Calculated properties

When Na2Pt (space group Fm-3m) is calculated with hybrid DFT (HSE06), the calculated Eg^dir is 1.248 eV.